Compound  System  Functional  Remark  Favored charge state at E$_{F}$ = E$_{V}$ of orthorhombic Hf$_{0.5}$Zr$_{0.5}$O$_{2}$ [e]  Lowest-energy charge state with the Fermi level at the conduction-band minimum of orthorhombic Hf$_{0.5}$Zr$_{0.5}$O$_{2}$ [e]
O vacancy in the interfacial region of orthorhombic Hf$_{0.5}$Zr$_{0.5}$O$_{2}$(100) on amorphous SiO$_{2}$  5.7 Å from interface 2 on the o-Hf$_{0.5}$Zr$_{0.5}$O$_{2}$ side, site with 2 Hf and 1 Zr neighbours  TASK  one site in one model; shallow levels aren't counted; the defect moves or rebonds away from this site  2  -2